Simulation summary

HSE06 gives ScZrTaO6 (P42nm) (+2.4% biaxial strain in the (001) plane) a V/N of 12.5 Å³/atom.
r2SCAN predicts that CsRbAuCl (F4̄3m) has a V/N of 35.5 Å³/atom.
HSE06 gives Al₄BNPAs₃ (Cm) a V/N of 17.9 Å³/atom.
r2SCAN gives Cd₂HgZnS₄ (R3m) (under uniaxial strain of +2% in the [11̄00] direction) a V/N of 24.2 Å³/atom.
revTPSS gives NbFe₂In (Fm3̄m) (+1% (110) biaxial strain) a V/N of 14.1 Å³/atom.
PBEsol predicts that Rb2HgF6 (Fm-3m) has a V/N of 18.1 Å³/atom.
LDA gives Ni₂AuCd (P4/mmm) (under uniaxial strain of -0.5% in the [100] direction) a V/N of 13.6 Å³/atom.
PBEsol predicts that LaCo₄Al₃ (R3̄m) has a V/N of 14.1 Å³/atom.
HSE06 gives Pb3SnSTe3 (R3m) a V/N of 31.8 Å³/atom.
r2SCAN gives K₂CaTe₂ (Ibam) a V/N of 43.2 Å³/atom.
r2SCAN+SOC gives SrCuPtGa₂ (I4̄m2) a V/N of 19.5 Å³/atom.
PET-OMat-S (machine-learned potential) predicts that Ag3VTe4 (P-43m) has a V/N of 34.5 Å³/atom.
r2SCAN predicts that Co₂NbSi₂ (I4/mmm) (+2.4% (100) biaxial strain) has a V/N of 12.9 Å³/atom.
r2SCAN predicts that MgTiIrGa (F4̄3m) (under uniaxial strain of -1% in the [111] direction) has a V/N of 14.8 Å³/atom.
HSEsol gives Na₂CuPS₄ (I4̄) a V/N of 20.5 Å³/atom.
r2SCAN+rVV10 gives Ni₅SiP (P4/mmm) a V/N of 10.8 Å³/atom.